When electron-impact dissociative attachment of TaHCl₄ gas forming TaCl₄ and H⁻ is calculated with r2SCAN-D4//ωB97X-D3(BJ) (remark: not checked against measurements), the 0 K thermochemical limit for the reaction is 1.81 eV. We ran optB88-vdW//rev-vdW-DF2 on the surface reaction CH₃C(O)CHCCH₂_ads → CH₃C(O)CHCCH_ads + H_ads on single-crystal Mo(321) (remark: the same calculation in rev-vdW-DF2 missed its lab check) and found that its activation energy from the adsorbed reactant is 0.46 eV and its E_a,app (from the gas-phase reactant) is -4.02 eV. When a C atom (bonded to 2 H and 2 C; one of 2 alike) of intact adsorbed BuSH on (2×2) phase of fcc-site O on Ir(111) at 1/4 ML coverage (coverage 0.98 × 10¹⁴ cm⁻²) is calculated with PBEsol ΔSCF on r2SCAN+rVV10 geometries (remark: its lab check passed, but had no case like this; the hole is probably overscreened in this small cell), the binding energy of the C 1s photoemission line (zero at the Fermi level, calibrated using one measured line) is 284.41 eV. When a Ge dangling bond (backed by two Ge and one O) near the interface of GeO2 on Ge(001) (0.9 Å into the Ge from interface 1, total charge -1, reaction: Ge-H + H in a bond of the channel → bare Ge + H2) is calculated with r2SCAN + transition-state theory with a kT/h prefactor (remark: one path at one site in one model; the bonds that change differ from those named; not checked against measurements), the log10 of the forward rate constant (s⁻¹) from the ZPE-corrected barrier at 125 °C is 4.9, the log10 of the forward rate constant (s⁻¹) from the ZPE-corrected barrier at 400 °C is 8.4, the common logarithm of the zero-point-corrected back-reaction rate in s⁻¹ at 125 °C is 0.2 and the common logarithm of the zero-point-corrected back-reaction rate in s⁻¹ at 400 °C is 5.6. When cobalt replacing hafnium in monoclinic ordered Hf₀.₅Zr₀.₅O₂ (space group Pc) (μ_tot(q = -1) = 4 μB, μ_tot(q = -2) = 3 μB) is calculated with HSE06 + one-dimensional multiphonon theory (remark: a real capture probably passes through an excited state; the host also self-traps holes; other routes probably dominate; depends on where the coupling is taken; such values missed their lab check badly, and real capture can be far faster), the hole-capture cross section of the -2 charge state at 300 K, direct multiphonon process is 7.4e-16 cm², the hole-capture cross section of the -2 charge state at 150 K, direct multiphonon process is 5.6e-16 cm², the hole-capture cross section of the -2 charge state at 450 K, direct multiphonon process is 1.4e-15 cm², the C_p (300 K, direct multiphonon capture, defect charge q = -2 before capture) is 5.5e-09 cm³/s and the thermal activation energy of σ_p near 300 K, hole capture by the defect in charge state -2 is 0.03 eV. We ran r²SCAN on sulfur on a lattice site in silicon (Si) (net charge +2 e) (remark: such values missed their lab check; one k-point can split like atoms by about 0.3 eV; the frozen core may make Si's shifts 10 to 20% too large) and found that its mean initial-state Si 2p binding energy shift of 4 atoms at 2.4 Å from the defect centre, relative to the pristine crystal is 1.60 eV, its mean initial-state Si 2p binding energy shift of 2 atoms at 3.8 Å from the defect centre, relative to the pristine crystal is 0.64 eV and its mean initial-state Si 2p binding energy shift of 10 atoms at 3.9 Å from the defect centre, relative to the pristine crystal is 0.64 eV. We ran rev-vdW-DF2//r2SCAN+rVV10 on the removal of one surface atom as NH3(g) on initially bare AlN(10-10), after adsorbing 9.7 HCl per nm² (0.93 nm² cell) (remark: not checked against measurements; a rebuilt layer, which a real surface needn't reach; an upper bound) and found that its E_removal (easiest site found, any ligands from the surface) is 2.43 eV. We ran r²SCAN on an O atom (bonded to 1 Ga and 3 Zn; 3.11 Å from the defect) at an O vacancy holding one H (charge +1; as H on metal; the missing O was bonded to 1 In, 1 Ga and 1 Zn; nearest metals In at 1.8 Å, Zn at 2.5 Å, Ga at 2.6 Å, In at 3.2 Å and Zn at 3.4 Å) in amorphous In-Ga-Zn-O (In:Ga:Zn = 1:1:4) (remark: such values missed their lab check; a learned potential made the glass) and found that its ¹⁷O quadrupolar coupling constant C_Q is -2.29 MHz and its EFG asymmetry parameter η is 0.49. We ran r2SCAN+rVV10 on ZrO₂ (polar orthorhombic Pca2₁) doped with Mn on 3.12% of the cation sublattice and charge-balanced by vacancies on 1.56% of O sites (cell relaxed to zero stress, single Zr₃₁MnO₆₃ SQS, all units switched together through Pbcm, oxygen penetrating the cation planes) and found that its saddle-point volume per cation site is 33.15 Å^3 and its calculated band-gap energy (at the transition state) is 2.08 eV. We ran harmonic transition-state theory on rev-vdW-DF2 on the TiCl₄* + AlH₂* ⟶ AlH₂Cl* + TiCl₃* step at the Al-terminated γ-TiAl (110) slab (remark: this method missed its lab check on barriers) and found that its log10(k_f/s⁻¹) at 200 °C, per site at unit coverages is 8.7, its log10(k_f/s⁻¹) at 300 °C, per site at unit coverages is 9.5 and its log10(k_f/s⁻¹) at 400 °C, per site at unit coverages is 10.0. When Mo on Si's site in 3C-SiC (space group F-43m) (neutral, 2 unpaired electrons, 1e20 defects/cm³) is calculated with HSE06 (partly with r2SCAN force constants) + T-matrix and Boltzmann transport (remark: the same calculation in r2SCAN missed its lab check; leaves out scattering by the defect's spin or reorientation; may not be converged in the phonon mesh; from a small supercell, whose images affect the defect strongly), the lattice thermal conductivity κ_L at 200 K is 298 W/m·K, the lattice thermal conductivity κ_L at 400 K is 180 W/m·K and the lattice thermal conductivity κ_L at 600 K is 130 W/m·K. We ran ωB97X-D3(BJ) on the gas-phase reaction CoCp(CO) + Si(NH2)4 → CoH(NHSi(NH2)3)Cp(CO) (second reactant: a molecular model of an amino group; surface modeled: silicon nitride) and found that its activation entropy at 298 K and 1 bar relative to the separated reactants on the singlet surface is -186.5 J/(mol K) and its zero-point energy correction to the activation enthalpy from separated reactants (singlet pathway) is -3.5 kJ/mol.